Computed values

Mo(110) with adsorbed Mo(CH$_{2}$CHCHCH$_{2}$)$_{2}$(CH$_{2}$CHCHCH) | rev-vdW-DF2 | r$_{max}$(C–H), adsorbate-internal bonds 1.15 angstrom
CH$_{3}$CH$_{2}$I on acac-precovered Ir(111) (3.1 acac/nm²), 1.61 nm² cell, acac: acetylacetonate | rev-vdW-DF2 (remark: the layer has a lower arrangement that the search missed; the search may have missed a lower arrangement of the layer) | r$_{max}$(C–H), adsorbate-internal bonds 1.10 angstrom | d(C–C) in the adsorbate 1.51 angstrom | C-I bond length of the adsorbed species 2.19 angstrom